DFT results

## CuAuO2 in R-3m, using the CuScO2 cell parameters
PBEsol results
average nearest-neighbor distance: 1.861 Å
⟨dNN⟩ (Au site, 6-fold coordination): 2.135 Å

## ordered Al0.75In0.25P in P-43m, using the Al3InAs4 cell parameters
PBE results
average nearest-neighbor distance: 2.512 Å
⟨dNN⟩ (P site, 4-fold coordination): 2.530 Å

## TaVRe in Imma, [001] axis strained by +2%, remaining dimensions unchanged
PBEsol results
average nearest-neighbor distance: 2.680 Å
minimum first-shell distance around Re: 2.554 Å
d_max from Re to its first coordination shell: 2.573 Å

## TaTi3Si4 in Pmmm, [001] axis strained by +2%, remaining dimensions unchanged
PBEsol results
average nearest-neighbor distance: 2.614 Å
minimum first-shell distance around Si: 2.597 Å
d_max from Si to its first coordination shell: 2.915 Å

## Mg2GeZnO4 in P4mm, using the Mg2CdZnO4 cell parameters
PBEsol results
average nearest-neighbor distance: 2.045 Å
⟨dNN⟩ (Ge site, 6-fold coordination): 2.254 Å

## Bi4O4TeSe in Cmmm, [010] axis strained by +2%, remaining dimensions unchanged
r²SCAN results
average nearest-neighbor distance: 2.551 Å
minimum first-shell distance around Te: 3.402 Å
d_max from Te to its first coordination shell: 3.948 Å

## Ba2NbPbO6 in P4/mmm, using the Sr2NbPbO6 cell parameters
PBEsol results
average nearest-neighbor distance: 2.205 Å
⟨dNN⟩ (Ba site, 12-fold coordination): 2.959 Å

## GaTe, atomically thin sheet, +4% in-plane uniaxial strain perpendicular to the shortest lattice vector, other dimensions fixed
PBEsol results
average nearest-neighbor distance: 2.554 Å
thickness between the outermost atoms: 5.282 Å
minimum first-shell distance around Ga: 2.414 Å
d_max from Ga to its first coordination shell: 2.708 Å

## PdAs2O6 in P-31m, using the NiAs2O6 cell parameters
PBEsol results
average nearest-neighbor distance: 1.864 Å
⟨dNN⟩ (Pd site, 6-fold coordination): 2.117 Å

## BaSrTiRuO6 in P4mm, -2.25% biaxial strain parallel to (110), zero out-of-plane strain
PBE results
average nearest-neighbor distance: 2.103 Å
minimum first-shell distance around O: 1.890 Å
d_max from O to its first coordination shell: 2.021 Å

## ZrMoN2 in P-3m1, +3% biaxial strain parallel to (11-20), zero out-of-plane strain
PBE results
average nearest-neighbor distance: 2.268 Å
minimum first-shell distance around Mo: 2.241 Å
d_max from Mo to its first coordination shell: 2.251 Å

## CoNi2Si6 in I4/mmm, [100] axis strained by +2%, remaining dimensions unchanged
PBE results
average nearest-neighbor distance: 2.337 Å
minimum first-shell distance around Si: 2.327 Å
d_max from Si to its first coordination shell: 2.756 Å

## HgPtF6 in R-3m
PBEsol results
average nearest-neighbor distance: 1.998 Å
c: 6.410 Å

## ordered Ga0.75Al0.25P0.75As0.25 in Cm, +3% biaxial strain parallel to (001), zero out-of-plane strain
PBE results
average nearest-neighbor distance: 2.432 Å
minimum first-shell distance around P: 2.398 Å
d_max from P to its first coordination shell: 2.456 Å

## CaCeZr2O7 in Imma, +3% biaxial strain in the (100) plane, other dimensions held
PBE results
average nearest-neighbor distance: 2.176 Å
minimum first-shell distance around Ce: 2.278 Å
d_max from Ce to its first coordination shell: 2.678 Å

## LuTe in Fm-3m, on the lattice of LuSe
PBEsol results
average nearest-neighbor distance: 2.774 Å
⟨dNN⟩ (Te site, 6-fold coordination): 2.774 Å

## Pb2CdS3 in P-3m1, using the Pb2ZnS3 cell parameters
PBE results
average nearest-neighbor distance: 2.837 Å
⟨dNN⟩ (Cd site, 6-fold coordination): 2.739 Å

## MnFePtNi9 in P4mm, applied [001]–[110] shear of +4.5%
PBEsol results
average nearest-neighbor distance: 2.439 Å
minimum first-shell distance around Mn: 2.440 Å
d_max from Mn to its first coordination shell: 2.534 Å

## Ta2Nb2AsP3 in C2, +2% uniaxial strain along [100], other dimensions held
r²SCAN results
average nearest-neighbor distance: 2.546 Å
minimum first-shell distance around P: 2.535 Å
d_max from P to its first coordination shell: 2.613 Å

## Mo2GeSi3 in Amm2, on the lattice of Ta2GeSi3
PBEsol results
average nearest-neighbor distance: 2.656 Å
⟨dNN⟩ (Mo site, 10-fold coordination): 2.698 Å

## CdCl2 in R-3m, +2% biaxial strain parallel to (0001), zero out-of-plane strain
PBE+D3(BJ) results
average nearest-neighbor distance: 2.674 Å
minimum first-shell distance around Cl: 2.674 Å
d_max from Cl to its first coordination shell: 2.674 Å

## BiCl3, atomically thin sheet, using the YCl3 cell parameters
PBE results
average nearest-neighbor distance: 2.743 Å
thickness between the outermost atoms: 3.169 Å
⟨dNN⟩ (Bi site, 6-fold coordination): 2.743 Å

## CdZnGa4O8 in F-43m, -3.6% biaxial strain in the (110) plane, other dimensions held
PBEsol results
average nearest-neighbor distance: 1.950 Å
minimum first-shell distance around Ga: 1.937 Å
d_max from Ga to its first coordination shell: 2.000 Å

## Nb7Mo in Pm-3, using the W7Mo cell parameters
PBEsol results
average nearest-neighbor distance: 2.562 Å
mean first-shell distance at the Nb site: 2.908 Å

## ZnFeO2 in Pmmm, using the CdFeO2 cell parameters
PBE results
average nearest-neighbor distance: 2.294 Å
⟨dNN⟩ (Zn site, 6-fold coordination): 2.295 Å

## β-Si3N4 in P63/m, +3.6% biaxial strain in the (0001) plane, other dimensions held
PBEsol results
average nearest-neighbor distance: 1.771 Å
minimum first-shell distance around N: 1.768 Å
d_max from N to its first coordination shell: 1.792 Å

## ordered Cd0.25Zn0.75S0.5Se0.5 in P3m1, [1-100] axis strained by +2.4%, remaining dimensions unchanged
PBE results
average nearest-neighbor distance: 2.455 Å
minimum first-shell distance around Se: 2.483 Å
d_max from Se to its first coordination shell: 2.613 Å

## HfZr2N3 in I4/mmm, [001] axis strained by +1.6%, remaining dimensions unchanged
PBEsol results
average nearest-neighbor distance: 2.252 Å
minimum first-shell distance around Hf: 2.235 Å
d_max from Hf to its first coordination shell: 2.267 Å

## ordered Cd0.2Zn0.8S0.8Te0.2 in R3m, +2% biaxial strain parallel to (0001), zero out-of-plane strain
PBE results
average nearest-neighbor distance: 2.430 Å
minimum first-shell distance around Zn: 2.363 Å
d_max from Zn to its first coordination shell: 2.682 Å

## ordered Ge1.5Si1.5N4 in C2, [001] axis strained by +2.4%, remaining dimensions unchanged
PBEsol results
average nearest-neighbor distance: 1.777 Å
minimum first-shell distance around Ge: 1.845 Å
d_max from Ge to its first coordination shell: 1.881 Å

## LaLuAl2O6 in R32, +2.4% biaxial strain parallel to (0001), zero out-of-plane strain
r²SCAN results
average nearest-neighbor distance: 2.014 Å
minimum first-shell distance around O: 1.917 Å
d_max from O to its first coordination shell: 1.955 Å

## Cd2ZnS3 in I-4m2, [100] axis strained by +3%, remaining dimensions unchanged
r²SCAN results
average nearest-neighbor distance: 2.471 Å
minimum first-shell distance around Cd: 2.553 Å
d_max from Cd to its first coordination shell: 2.563 Å